Simulation summary

AlS (aluminium monosulfide) in P6₃/mmc, at 6 GPa by rVV10 → cell volume per atom 19.7 A^3/atom
InScSe₂ in P6₃/mmc, biaxial ε∥ = -2%, (0001) plane by PET-OMat-S (machine-learned potential) → cell volume per atom 25.1 A^3/atom
AsAu in P3̄m1 by PBEsol → cell volume per atom 21.1 A^3/atom
FeRh₂Sc₃ in P4/mmm by TM → cell volume per atom 15.9 A^3/atom